r²SCAN predicts that Sr2Pt2Cu intermetallic (Immm, no. 71) has a shear modulus μ of 33 GPa and a Young modulus of 87 GPa.
DD-r²SCANH with spin-orbit coupling predicts that cadmium selenite (Pnma, no. 62) has a calculated energy gap of 5.85 eV.
r²SCAN predicts that cadmium indium molybdenum selenide (Cd2InMo3Se8) (R-3m, no. 166) (remark: without LO-TO splitting) has a highest phonon wavenumber at q = 0 (without LO–TO splitting) of 236 cm^-1.
r²SCAN gives the (061) surface of Hf6Zr3N (Cmc21) a surface energy σ of 1.97 J/m^2.
HSE06 predicts that LaZn2PN4 (I-42m) has a calculated Eg^dir of 3.70 eV.
r²SCAN+rVV10 gives the (110) surface of silver zinc indium sulfide (AgZn2InS4) (I-42m, no. 121) a surface energy σ of 0.62 J/m^2.
HSE06 predicts that zinc beryllium selenide (Zn3BeSe4) (I-42m, no. 121) has a calculated Eg^dir of 2.91 eV, a calculated electronic band gap Eg with SOC included of 2.77 eV, a ρ of 5.04 g/cm³ and an E_compound − E_competing phases of 13 meV/atom.
PBE0 predicts that baddeleyite (zirconia) has an E_form of -3.62 eV per atom. In experiments on it, the formation enthalpy is -258.2 kcal/mol (baddeleyite).
Boltzmann equation in the hybrid HSE06 predicts that RuAsTe (P2_1/c, no. 14) has a coherence (tunnelling) conductivity normalised to total κL at 300 K (HSE06 + BTE) of 0.36 %, a highest-to-lowest directional ratio of lattice thermal conductivity κl at 300 K obtained by solving the BTE with HSE06 of 1.16, a smallest eigenvalue of κ_lat (HSE06, phonon BTE, T = 300 K) of 24.74 W/mK, a mean relative phonon linewidth at 300 K (BTE, HSE06) of 0.18 % and an average lattice thermal conductivity at 300 K (HSE06) of 26.8 W/mK.
r²SCAN gives ZnAlSbTe (Pmc2_1, no. 26) a total magnetic moment per atom of 0.00 Bohr magnetons per atom.
r²SCAN's bands fitted to HSE06's (with spin-orbit coupling) gives RbBiS2 (R-3m) an input bandgap (HSE06+SOC) of 1.49 eV.
r²SCAN+DMFT at 600 K with a fixed double counting, paramagnetic, with an assumed rate for phonons gives L12 FePt3 (remark: with mostly assumed scattering) a ρ_DMFT(600 K) of 44 μΩ-cm and a thermopower at 600 K from DMFT of 13.8 μV/K.